DFT results

crystal & symmetry & case & functional & remark & result \\
\hline
half-Heusler ZrNiSn(110) & F-43m, #216 & nonmagnetic calculation & r2SCAN & - & surface energy 2.03 J m⁻² \\
Suzuki phase Li$_6$MgBr$_8$ & - & - & HSE06 & - & computed E$_{gap}$ 5.97 eV \\
hexagonal Ba$_2$PdSn$_3$ & P6/mmm, #191 & spin-orbit: if heavy & the Boltzmann equation for a metal (on r2SCAN's electron-phonon coupling, with PBEsol's spin-orbit correction) & - & r2SCAN electron-phonon resistivity at 300 K, SOC-corrected where applicable 107.40 uOhm cm; phonon-limited resistivity along the most conductive direction at 300 K 104.15 uOhm cm; resistivity anisotropy ρ$_{max}$/ρ$_{min}$ 1.10; electron λ$_{mfp}$ (300 K, r2SCAN, any SOC correction applied) 5.3 nm; r2SCAN Drude scattering time τ of electrons at 300 K, including any SOC correction 9.2 fs; ρ(300 K) for 8 nm × 8 nm wire (r2SCAN, SOC-corrected where applicable) 134.5 uOhm cm \\
rhombohedral La$_4$GeAsTe$_2$ & R-3m, #166 & - & r2SCAN & - & B$_0$ 59 GPa \\
cubic Laves phase MgZn$_2$(110) & - & - & r2SCAN & - & work function φ 4.38 eV \\
rhombohedral Sc$_3$TaN$_4$ & R-3m, #166 & - & r2SCAN & - & net spin moment 0.00 μB per atom \\
BaSr2MgSi2O8 & P-3m1 & - & Meep, on r2SCAN with the gap of HSE06 & - & metalens zone efficiency at 365 nm 34.7 % \\
hexagonal ZnTi$_2$VN$_2$ & P6$_3$/mmc, #194 & - & r2SCAN & - & mass per unit volume 5.67 g/cm3; energy above the lowest-energy combination of other phases 178 meV per atom; atomization energy per atom 5.35 eV atom⁻¹; total DOS at the Fermi energy 0.40 per eV per atom \\
monoclinic MgZn$_2$Te$_3$ & Cc, #9 & - & r2SCAN+rVV10 & - & highest principal lattice thermal conductivity (LTC) at 300 K from an r2SCAN phonon BTE calculation 12.49 W/(m·K) \\
monoclinic Y$_3$C & C2/m, #12 & - & rev-vdW-DF2 & - & E$_f$ -0.23 eV atom⁻¹ \\
chalcopyrite AgAlTe$_2$ & - & - & B3LYP & - & ε$_{inf}$ 7.01; frequency of the lowest Γ-point optical mode 36 cm-1; max. Gamma-point phonon frequency (incl. LO/TO splitting) 319 cm-1 \\
C6O2F4 & P21/c & - & the Bethe-Salpeter equation for an X-ray absorption spectrum (on r2SCAN's bands) & at one of C's 3 sites & Bethe–Salpeter C 1s photoabsorption cross section at the lowest-energy peak 4.30 Mb \\